Calculated properties

AM05 run on Cd2OS (110) [Cmc21], 3.5 Å thick film finished: electron affinity = 3.71 eV
DFT (PBEsol) run on silver tetrabromomercurate (101) [I-42m], 5.4 Å thick film finished: electron affinity = 4.38 eV
MS1 run on magnesium cyanamide (110) [I-42d], 15.8 Å thick film (remark: doubtful: the cells may differ in a second way, such as a distortion that only some of them made, so their differences needn't come from the stated change) finished: electron affinity = 1.88 eV
WC run on ScSbTe3 (010) [Pnma], 4.2 Å thick film finished: electron affinity = 4.31 eV
PBEsol+D3(BJ) run on In2AgNaTe4 (100) [I-42m], 6.4 Å thick film finished: electron affinity = 3.83 eV
r2SCAN meta-GGA run on SrYAgSTe2 [Cmcm], (010) surface, 21.4 Å film finished: electron affinity = 2.25 eV
r2SCAN+D3(BJ) run on BiSb2GaTe6 [Cm], sheet, 3 layers finished: electron affinity = 4.39 eV
r2SCAN meta-GGA run on GaBNP (11-20) [P3m1], 7.9 Å thick film finished: electron affinity = 3.81 eV
HSE06 hybrid DFT run on cadmium telluride (001) [Pnma], 15.3 Å thick film finished: electron affinity = 3.83 eV [lab value: CdTe (F-43m): electron affinity = 4.4 eV (approximate value)]
DFT (PBEsol) run on ZnBeTe2 (010) [Cm], 4.1 Å thick film finished: electron affinity = 2.98 eV
HSE06 hybrid DFT run on In4CdP4Se (11-20) [R3m], 8.4 Å thick film finished: electron affinity = 3.81 eV
revTPSS run on PtSn2S5Se [Cm], 2D form, 2L (remark: doubtful) finished: electron affinity = 4.69 eV
vdW-DF2 run on SnPb2Mg2S5 (11-20) [R3m], 3.9 Å thick film finished: electron affinity = 3.12 eV
TM run on GeAs2 [Pbam], sheet, 2 layers finished: electron affinity = 4.03 eV
DFT (PBEsol) run on SrGeF, (11-20) thin film, about 8 Å thick, orientation given in the ordered crystal's axes, with silicon in place of the outermost germanium finished: electron affinity = 2.93 eV
DFT (PBEsol) run on Li2O [P42/mnm], (001) surface, 10.7 Å film finished: electron affinity = 1.83 eV
r2SCAN meta-GGA run on Rb2NaRhCl6 [P-3m1], (10-10) surface, 18.0 Å film finished: electron affinity = 3.50 eV
DFT-LDA run on aluminum monoxycarbide (110) [I-42d], 6.2 Å thick film finished: electron affinity = 4.17 eV
DFT (PBEsol) run on ZnCu2SiSSe3 (010) [Cm], 3.8 Å thick film finished: electron affinity = 3.68 eV
HSE06 hybrid DFT run on AlAg2BSe4 (100) [I-4], 11.5 Å thick film finished: electron affinity = 4.66 eV
r2SCAN+D4 run on GaIn4NAs4 (100) [I-4], 18.2 Å thick film finished: electron affinity = 4.37 eV
DFT-LDA run on CaSb2F12 [C2], 2D form, 2L finished: electron affinity = 6.43 eV
HSE06 hybrid DFT run on VK2Cl3F (010) [Immm], 7.3 Å thick film (remark: not the ground state) finished: electron affinity = 1.40 eV
DFT (PBEsol) run on ZnTlLiSe2 (010) [C2/m], 6.2 Å thick film finished: electron affinity = 3.38 eV